Computed values

Compound & Space group & Case & Functional & Remark & Result \\
\hline
cubic Ge & Fd-3m, #227 & substitutional Al on the Ge site at the (111) intrinsic stacking fault, defect charge 0, associated charge carrier included, high-doping limit & HSE06 on r²SCAN geometries (VASP) & not checked against measurements; the cell has little or no gap & segregation energy at the site closest to the fault plane (negative = bound) -0.058 eV \\
rhombohedral GaInZnO4 & R3m, #160 & rhenium substitutional on zinc (Re_Zn) & r²SCAN & - & Q_Bader(Re), q = +5 2.99 e; Q_Bader(Re), q = +4 2.75 e; Q_Bader(Re), q = +3 2.47 e; Q_Bader(Re), q = +2 2.11 e \\
perovskite BaSnO3 & - & (001) film at -1% biaxial strain, space group I4/mcm, pseudocubic axes a ≤ b & DFT-LDA & the same calculation in PBEsol on the r2SCAN+rVV10 structure missed its lab check; functionals give different space groups & optical dielectric constant along the a axis 4.73; b-axis optical permittivity 4.73; ε∞ (E ∥ c) 4.77 \\
N2O on W(110) & - & - & rev-vdW-DF2 & this method missed its lab check; some starts fell apart, so it may be short-lived & surface binding energy of the adsorbate, Eb (negative if bound) -0.71 eV; formation energy taking NH3(g), H2O(g) and H2(g) as reference states 3.67 eV \\
CH3C(CH3)C(CH3)CH3 on Ru(10-11) & - & - & rev-vdW-DF2 & this method missed its lab check on binding energies & G_ads (harmonic), 10 Pa, 200 °C -0.10 eV; G_ads (harmonic), 10 Pa, 300 °C 0.19 eV; G_ads (harmonic), 10 Pa, 400 °C 0.48 eV \\
aqueous cleavage of the Si-N bond of Si(NH2)3-N(SiH3)2 (a cluster model of silicon nitride) by water (helped by NH4⁺) & - & 3 additional explicit waters, etchant concentration 1 mol/L, associative mechanism, alternative to the lowest-energy path located & ωB97M-V/SMD//B3LYP-D4 & this method missed its lab check; ωB97M-V's Si-N barriers are far below those from measured etch rates & ΔG‡(25 °C, largest rise from reactants or any earlier minimum) 92.4 kJ/mol \\
gas-phase dissociation CF2=CFCH=CH2 → CH2CHCFCF + F & - & parent molecule: 1,1,2-trifluoro-1,3-butadiene & CCSD(T)//ωB97X-D3(BJ) & not checked against measurements & ΔE_diss(0 K) 5.47 eV \\
a-SiO2 (4.1 OH/nm²) & - & reaction O-H* + MoO2Cl2 → O-MoO2Cl* + HCl at a full inhibitor layer of pivalic acid (bound by tBuCOOH + OH* → C5H9O2* + H2O; 2.8 per nm²), lateral cell area 1.45 nm², under 10 Pa of gas & transition-state theory on ωB97M-V//r²SCAN+rVV10 & not checked against measurements; one patch of a glass that a learned potential made; the slab has a lower form; with estimated vibrations & Arrhenius activation energy of the reaction from the adsorbed state at 400 °C 0.73 eV; common logarithm of the forward reaction rate coefficient (per second, from the adsorbed state) at 400 °C 7.8; common logarithm of the rate coefficient for the reverse process (per second) at 400 °C 10.8; base-10 logarithm of the reactive sticking coefficient, 400 °C -4.7 \\
Mo(110) (clean surface) & - & reaction HBpin → B(pin)* + H* (HBpin = pinacolborane), lateral cell area 1.12 nm², under 10 Pa of gas & transition-state theory on rev-vdW-DF2//r²SCAN+rVV10 & this method missed its lab check on sticking probabilities; assumes that the H is carried off & log10 of the net turnover frequency in s⁻¹ at 150 °C, neglecting competing reactions 4.4; log10 of the net turnover frequency in s⁻¹ at 250 °C, neglecting competing reactions 4.3; log10 of the net turnover frequency in s⁻¹ at 350 °C, neglecting competing reactions 4.3; log10 of the net turnover frequency in s⁻¹ at 450 °C, neglecting competing reactions 4.2 \\
aqueous cleavage of the In-O bond of In(OH)2(H2O)-OSn(OH)3 (a cluster model of an oxide of In, Ga, Zn or Sn, such as IGZO or ITO) by acid hydrolysis with H3O⁺ & - & 3 additional explicit water molecules, 1 M etchant, hydrolysis & r²SCAN-D4/SMD//B3LYP-D4 & this method missed its lab check; the change with temperature is unreliable; the metal has fewer neighbors than in many solids, so may react far more easily than its film; the metal may hold too few waters; ωB97M-V's barriers on metals are below measured ones; forms with a further bridge, which can be much lower, were left out & log10 of the per-bond transition state theory rate in s⁻¹ at 80 °C in 1 M etchant 5.7; log10 of the per-bond transition state theory rate in s⁻¹ at 160 °C in 1 M etchant 6.7 \\
Mo(NH2)(CO)2* → Mo(NH2)(CO)* + CO* on the Mo/N-terminated β-Mo2N(001) surface & - & - & harmonic transition-state theory on RPBE//rev-vdW-DF2 & the surface itself rearranges & log10 k_fwd (s⁻¹) at 200 °C -2.0; log10 k_fwd (s⁻¹) at 300 °C 0.5; log10 k_fwd (s⁻¹) at 400 °C 2.2 \\
reaction SiH3CH3* → SiH2CH3* + H* on Si-terminated ZrSi2(021) (axes c < a < b) & - & - & r²SCAN+rVV10//rev-vdW-DF2 & the same calculation in rev-vdW-DF2 missed its lab check; DFT didn't follow the whole path & forward activation barrier from the adsorbed reactant 0.24 eV; transition-state energy referenced to the vapor-phase reactant -0.23 eV \\
gas-phase reaction P(NHtBu)3 → P(NHtBu)2 + NHtBu & - & - & a collision-limit estimate on r²SCAN-D4//PBE0-D3(BJ) & not checked against measurements & upper bound on log10(k∞/s⁻¹) at 200 °C -9.5; upper bound on log10(k∞/s⁻¹) at 300 °C -4.0; upper bound on log10(k∞/s⁻¹) at 400 °C -0.2 \\
a-Al2O3 (7.2 OH/nm²) & - & surface Al atom (bonded to 3 O, and to N of the adsorbate; 0.7 Å below the adsorbate-free surface's top heavy atom) beside intact adsorbed NH, adsorbed at an areal density of 0.90/nm² & r²SCAN+rVV10 & one small patch, and a learned potential made the glass; the surface is metastable, as it has a lower form; at best metastable, as a reacted form is lower; a bond of the surface opens & minimum Al–O bond length 1.70 Å; distance from Al to its farthest bonded O neighbor 1.84 Å; surface–adsorbate Al–N bond length 1.89 Å \\
the aqueous conversion of [MoO2(C2O4)(H2O)2] (distorted octahedral, singlet, ligand bound by 2 carboxyl O) to [MoO2(C2HO4)(OH)(H2O)2] (octahedral, singlet, ligand bound by 1 carboxyl O, protonated at carboxyl O) & - & balanced by liquid water; ligand, in any protonation state: oxalate & LC-ωPBE-D3(BJ)/SMD//B3LYP-D4 with no outer waters & not checked against measurements & standard Gibbs energy change (ΔG°, 25 °C) 14.7 kJ/mol \\
otherwise Cl-covered Si(001)-2×1 & - & reaction Cl* + H* → HCl(g) (recombinative desorption) at the two atoms of one dimer (Ge-Cl and Ge-H), 2.36 nm² cell & r²SCAN+rVV10 & this method missed its lab check on barriers & forward activation energy 1.73 eV; ΔE‡_rev (adsorbed products) 0.08 eV; overall reaction barrier, maximum energy rise from any state to a subsequent state, including product desorption 2.11 eV \\
organosilicate glass (SiCOH) with one methyl group to each Si (modelled as Si22C22O33H66) & - & one H2O molecule, at one cell's lowest site, centred 2.04 Å from the nearest atom of the undisturbed glass, closest contact H to O 1.90 Å, at rest & r²SCAN+rVV10 & the glass is a bond-switching model & 7th highest harmonic vibrational wavenumber of the guest in the rigid glass 190 cm^-1; 8th highest harmonic vibrational wavenumber of the guest in the rigid glass 170 cm^-1; 9th highest harmonic vibrational wavenumber of the guest in the rigid glass 90 cm^-1 \\
gas-phase dissociative electron attachment e⁻ + SiH2(OtBu) → SiH(OtBu)⁻ + H & - & - & ωB97M-V//ωB97X-D3(BJ) & not checked against measurements & thermochemical reaction threshold ΔE(0 K) 1.94 eV \\
fluorite-type NiSi2 & - & cobalt substitutional on nickel (Co_Ni) & GGA-PBEsol & not checked against measurements & isotropic elastic dipole (positive for lattice expansion) -3.1 eV \\
o-HfO2 & Pca21, #29 & hydrogen interstitial (H_i), charge +1, C1 symmetry, local vibrational mode: the highest of 3, mainly a stretch of O-H & r²SCAN & - & Δω_harm (H→D at the defect) -973.2 cm^-1; ratio of harmonic wavenumbers before and after replacing the H atom in the defect with deuterium 1.375; change in harmonic vibrational frequency on ¹⁸O labelling of one ¹⁶O lying 0.97 Å from the H of the defect -11.1 cm^-1 \\
gas-phase reaction CH2Cl2 → CHCl2 + H & - & - & ωB97M-V//PBE0-D3(BJ) & - & bond strength as the dissociation enthalpy at T = 298 K 400.1 kJ/mol; ΔGr at 298 K and 1 bar 364 kJ/mol; ΔGr at 500 K and 1 bar 339 kJ/mol; ΔGr at 700 K and 1 bar 312 kJ/mol \\
cubic Al & Fm-3m, #225 & [011] step on the (100) surface, one atomic layer in height, derived from (5 -1 1) without reconstruction, steps separated by terraces of width 7.1 Å & GGA-PBEsol & the same calculation in r2SCAN+rVV10 missed its lab check & energy to form one repeat length of step edge 118 meV; ledge energy per unit length 41.6 meV/Å \\
alpha-Si3N4 & - & platinum interstitial (Pt_i) & DD-RSH-CAM & a lower state may be missing; spin-orbit coupling matters here, and is left out; less sure for a partly filled d or f shell; this method missed its lab check & transition level ε(+/2+) measured from the VBM 1.54 eV; transition level ε(+/2+) measured down from the CBM 5.71 eV; transition level ε(0/+) measured from the VBM 2.93 eV; transition level ε(0/+) measured down from the CBM 4.32 eV; transition level ε(2-/0) measured from the VBM 5.31 eV; transition level ε(2-/0) measured down from the CBM 1.94 eV \\
RhF2 adsorbed on Rh(111) & - & - & rev-vdW-DF2 & - & net Bader charge of the adsorbate -0.63 e; adsorption-induced work function shift Δφ for a surface area of 1.01 nm² per adsorbate 0.03 eV; highest harmonic vibrational frequency of the adsorbate 455 cm^-1 \\